Crystal, System, Method, Remark, Result
a-HfO2 (F coverage: 6.7 nm⁻²), "reaction Hf(MeCp)2Me(OMe) → Hf(MeCp)2(OMe)* + Me* (Hf(MeCp)2Me(OMe) = methoxo(methyl)bis(methylcyclopentadienyl)hafnium), 1.19 nm² surface unit cell, gas-phase pressure of 10 Pa", transition-state theory on optB88-vdW//r²SCAN+rVV10, "r2SCAN+rVV10 missed its lab check on sticking probabilities; a lower path may exist; crowded by its periodic images; one patch of a glass that a learned potential made; the product can fall back, so it assumes a further step that takes 1 s; the slab has a lower form", "log10 of the site-normalized net reaction rate in s⁻¹ at 150 °C, with competing channels neglected -4.9; log10 of the site-normalized net reaction rate in s⁻¹ at 250 °C, with competing channels neglected -3.9; log10 of the site-normalized net reaction rate in s⁻¹ at 350 °C, with competing channels neglected -4.4; log10 of the site-normalized net reaction rate in s⁻¹ at 450 °C, with competing channels neglected -6.0"
Cu(111) (clean surface), "trichloro(cyclopentadienyl)hafnium adsorbed on a full inhibitor layer of acetic acid (bound by AcOH → C2H3O2* + ½ H2; 6.7 per nm²), cell footprint 1.48 nm²", transition-state theory on optB88-vdW//r²SCAN+rVV10, not checked against measurements; with estimated vibrations, log10(k_des/s⁻¹) for molecular desorption at 150 °C 12.5
"wurtzite CoO(0001) with 5.7 bridging OH per nm² (a model of cobalt's native oxide), carrying the product of O-H* + RuCpEt(CO)2 → O-RuEt(CO)2* + CpH", "reaction RuEt(CO)2* + H2 → RuH(CO)2* + C2H6, 1.40 nm² surface unit cell, gas-phase pressure of 10 Pa", transition-state theory on HSE06-D3(BJ)//r²SCAN+rVV10, not checked against measurements; a higher saddle may lie on the way, "log10 of the site-normalized net reaction rate in s⁻¹ at 150 °C, with competing channels neglected -2.5; log10 of the site-normalized net reaction rate in s⁻¹ at 250 °C, with competing channels neglected -1.6; log10 of the site-normalized net reaction rate in s⁻¹ at 350 °C, with competing channels neglected -0.9; log10 of the site-normalized net reaction rate in s⁻¹ at 450 °C, with competing channels neglected -0.5"
a-SiO2 with an OH site density of 4.1 sites/nm², "HfCl4 adsorbed on a full inhibitor layer of benzoic acid (bound by PhCOOH + OH* → C7H5O2* + H2O; 3.4 per nm²), less one molecule per cell,, cell footprint 1.45 nm²", transition-state theory on rev-vdW-DF2//r²SCAN+rVV10, not checked against measurements; one patch of a glass that a learned potential made; the slab has a lower form; with estimated vibrations, Arrhenius activation energy of molecular desorption at 250 °C 1.33 eV; log10(k_des/s⁻¹) for molecular desorption at 150 °C 2.4; log10(k_des/s⁻¹) for molecular desorption at 250 °C 5.5; log10(k_des/s⁻¹) for molecular desorption at 350 °C 7.5
OH-terminated wurtzite ZnO(0001) with a bridging hydroxyl density of 5.6 nm⁻², "reaction [C6H6N]* + Hf(NMe2)4 → NMe2* + [C6H6N]Hf(NMe2)3 (Hf(NMe2)4 = tetrakis(dimethylamido)hafnium) at a full inhibitor layer of aniline (bound by aniline + OH* → C6H6N* + H2O; 4.9 per nm²), less one molecule per cell,, 1.44 nm² surface unit cell, gas-phase pressure of 10 Pa", transition-state theory on rev-vdW-DF2//r²SCAN+rVV10, "not checked against measurements; a higher saddle may lie on the way; a surface atom is drawn up, over an unknown barrier; no saddle was found; the polar slab has an unscreened field; the products lie above the transition state; with estimated vibrations", log10 of the reactive sticking coefficient at 250 °C -28.0
a-Al2O3 with an OH site density of 7.2 sites/nm², "reaction Si3H8 → SiH(SiH3)2* + H* (with one of the surface's OH pulled off it and onto the Si in the product's settled form, so that the unit has no bond to the surface), cell footprint 1.11 nm²", ωB97M-V//r²SCAN+rVV10, r2SCAN+rVV10 missed its lab check on barriers; a higher saddle may lie on the way; includes a surface proton's move; one patch of a glass that a learned potential made; the slab has a lower form, barrier height measured from the adsorbed state 1.61 eV
bare TiN(100), "reaction [C4H9S]* + SiH3(NSi2H6) → NSi2H6* + [C4H9S]SiH3 at a full inhibitor layer of butanethiol (bound by BuSH → C4H9S* + ½ H2; 5.6 per nm²), 1.78 nm² cell, gas at 10 Pa", transition-state theory on rev-vdW-DF2//r²SCAN+rVV10, "not checked against measurements; from a constrained structure, not a true saddle; the reference layer relaxed to a lower form; with estimated vibrations", "Arrhenius activation energy E_a with the adsorbed state as initial state, T = 250 °C 4.67 eV; log10[k(250 °C)/s⁻¹] for the adsorbed precursor state reacting -36.5; log10 of the reactive sticking coefficient at 250 °C -50.7"
bare Ru(0001), "reaction imidazole → N2C3H3* + H* (by N-H scission), 1.01 nm² cell, gas at 10 Pa", transition-state theory on optB88-vdW//r²SCAN+rVV10, r2SCAN+rVV10 missed its lab check on sticking probabilities; with estimated vibrations, log10[k(250 °C)/s⁻¹] for the adsorbed precursor state reacting 7.3
pristine (100) surface of TiC, "tricarbonyl(2,3-dimethylbutadiene)ruthenium adsorbed, cell footprint 1.21 nm²", r²SCAN+rVV10, -, dipole moment change per cell upon adsorption (positive end outward = positive) 0.28 e Å; work function change upon adsorption -0.42 eV; adsorption-energy ZPE correction 0.07 eV; adsorption entropy from harmonic vibrational frequencies at 250 °C and 1 bar -257 J/(mol K)
hydrogen-terminated 4H-SiC(0001) surface with one H bonded to each topmost Si, "reaction Ru(PhEt)(Et-chd) → Ru(PhEt)* + Et-chd (Ru(PhEt)(Et-chd) = (1-ethyl-1,4-cyclohexadiene)(ethylbenzene)ruthenium), 0.98 nm² surface unit cell, gas-phase pressure of 10 Pa", transition-state theory on HSE06-D3(BJ)//r²SCAN+rVV10, r2SCAN+rVV10 missed its lab check on sticking probabilities; a lower path may exist; a structure isn't fully relaxed; crowded by its periodic images; on the hexagonally stacked one of this polytype's two terraces; the saddle may be that of another motion, "Arrhenius activation energy E_a with the adsorbed state as initial state, T = 250 °C 1.72 eV; log10[k(250 °C)/s⁻¹] for the adsorbed precursor state reacting -2.7; log10(k_−1/s⁻¹) for the reverse step at 250 °C 2.3; log10 of the reactive sticking coefficient at 250 °C -12.5"
(0001)-oriented β-Si3N4 surface exposing 6.0 Si-H sites/nm² and 6.0 NH sites/nm², "bis(ethylcyclopentadienyl)ruthenium adsorbed, cell footprint 1.50 nm²", optB88-vdW//r²SCAN+rVV10, not checked against measurements, molecular adsorption energy (negative if bound) -0.93 eV
(2×1) oxygen-covered W(110) surface (½ ML in threefold sites), "reaction [C6H6N]* + HfCl4 → Cl* + [C6H6N]HfCl3 at a full inhibitor layer of aniline (bound by aniline → C6H6N* + ½ H2; 3.5 per nm²), 1.70 nm² surface unit cell, gas-phase pressure of 10 Pa", transition-state theory on optB88-vdW//r²SCAN+rVV10, "not checked against measurements; from a constrained structure, not a true saddle; the top may be a constrained point on the way into the layer; with estimated vibrations", "log10 of the site-normalized net reaction rate in s⁻¹ at 150 °C, with competing channels neglected -13.8; log10 of the site-normalized net reaction rate in s⁻¹ at 250 °C, with competing channels neglected -11.2; log10 of the site-normalized net reaction rate in s⁻¹ at 350 °C, with competing channels neglected -9.4"
"AlN(0001), with NH2 on three in four of the top Al atoms and NH3 on the rest, carrying the product of N-H* + MoCp2H2 → N-MoH2(C5H5)* + CpH", "H2 adsorbed, 1.00 nm² surface unit cell, gas-phase pressure of 10 Pa", transition-state theory on r²SCAN+rVV10, not checked against measurements; the polar slab has an unscreened field; the precursor's own reaction is doubtful, "log10 of the equilibrium site occupancy (fraction of sites) by the intact molecule at 250 °C, neglecting reactions -7.8"
disordered RuO2 on Ru(0001) with an OH density of 3.8 nm⁻² (ruthenium native-oxide model), "reaction Ru(tmm)(CO)3 → Ru(tmm)(CO)2* + CO (Ru(tmm)(CO)3 = tricarbonyl(trimethylenemethane)ruthenium) at a full inhibitor layer of pyridine (bound by pyridine → pyridine*; 1.9 per nm²), 1.57 nm² surface unit cell, gas-phase pressure of 10 Pa", transition-state theory on r²SCAN+rVV10, "not checked against measurements; from a constrained structure, not a true saddle; one patch of a glass that a learned potential made; the reference layer relaxed to a lower form; the true top may be higher; with estimated vibrations", "Arrhenius activation energy E_a with the adsorbed state as initial state, T = 250 °C 1.46 eV; log10 of the forward prefactor in s⁻¹ at 250 °C, with the adsorbed state as the initial state 12.8; log10[k(250 °C)/s⁻¹] for the adsorbed precursor state reacting -1.3; log10 of the reactive sticking coefficient at 250 °C -9.5"
"amorphous Si2N2O slab bearing NH2 (1.7 nm⁻²), OH (3.4 nm⁻²) and NH (3.4 nm⁻²)", "reaction O-H* + MoOCl4 → O-MoCl4(OH)*, cell footprint 1.18 nm²", r²SCAN+rVV10, one patch of a glass that a learned potential made; the slab has a lower form, partial charge of the reacting H atom at the transition state from Bader analysis 0.67 e
amorphous MoO3 with 4.1 OH per nm² (a model of molybdenum's native oxide), "reaction O-[C4H12NSi]* + HfCl4 → O-HfCl3* + [C4H12NSi]Cl at a full inhibitor layer of bis(dimethylamino)dimethylsilane (bound by SiMe2(NMe2)2 + H* → SiC4H12N* + C2H7N; 2.0 per nm²), less one molecule per cell,, 1.46 nm² cell, gas at 10 Pa", transition-state theory on rev-vdW-DF2//r²SCAN+rVV10, "not checked against measurements; a surface atom is drawn up, over an unknown barrier; from a constrained structure, not a true saddle; one patch of a glass that a learned potential made; the reference layer relaxed to a lower form; with estimated vibrations", "log10 of the site-normalized net reaction rate in s⁻¹ at 150 °C, with competing channels neglected -9.6; log10 of the site-normalized net reaction rate in s⁻¹ at 250 °C, with competing channels neglected -7.9; log10 of the site-normalized net reaction rate in s⁻¹ at 350 °C, with competing channels neglected -6.8"
"Si0.5Ge0.5(100) carrying OH on the Si and H on the Ge of each dimer, alternately on either side of the row", "reaction O-H* + MoO2Cl2 → O-MoO2Cl* + HCl, 1.22 nm² surface unit cell, gas-phase pressure of 10 Pa", transition-state theory on rev-vdW-DF2//r²SCAN+rVV10, "this method missed its lab check on sticking probabilities; a lower, reacted state exists; one random arrangement of the alloy", "Arrhenius activation energy E_a with the adsorbed state as initial state, T = 250 °C 0.44 eV; log10[k(250 °C)/s⁻¹] for the adsorbed precursor state reacting 8.4; log10(k_−1/s⁻¹) for the reverse step at 250 °C 9.8; log10 of the reactive sticking coefficient at 250 °C -2.9"
OH-terminated hexagonal La2O3(0001) at a coverage of 10.0 OH nm⁻², "tricarbonyl(trimethylenemethane)ruthenium adsorbed, 1.20 nm² surface unit cell, gas-phase pressure of 10 Pa", transition-state theory on HSE06-D3(BJ)//r²SCAN+rVV10, "not checked against measurements; includes a rearrangement of the surface; the slab has a lower form; the surface has many forms, and lower ones may exist", "log10 of the equilibrium site occupancy (fraction of sites) by the intact molecule at 250 °C, neglecting reactions -5.1"
amorphous InGaZnO4 with 6.9 OH per nm², "reaction O-H* + Ru(dmbd)(CO)3 → O-Ru(CO)3(dmbd·H)* (Ru(dmbd)(CO)3 = tricarbonyl(2,3-dimethylbutadiene)ruthenium), 1.16 nm² cell", r²SCAN+rVV10, not checked against measurements; one patch of a glass that a learned potential made; the slab has a lower form, ΔE_rxn (separated reactants → adsorbed products) 0.20 eV
"Si0.5Ge0.5(100), with OH on each dimer's Si and H on its Ge, on alternate sides of the row versus amorphous SiO2 with 4.1 OH per nm²", "initial uptake of tricarbonyl(trimethylenemethane)ruthenium with no inhibitor, precursor partial pressure 10 Pa", transition-state theory on optB88-vdW//r²SCAN+rVV10 (no better than guessing on published processes), "r2SCAN+rVV10 missed its lab check on sticking probabilities; first steps on ideal surfaces, not a film's selectivity; one patch of a glass that a learned potential made; the reference surface relaxed to a lower form; the slab has a lower form; this approach missed its lab check on selectivity; uptake on hydroxylated SiGe is rough", "log10 uptake-rate ratio, hydroxylated SiGe vs. SiO2, at 150 °C -5.3"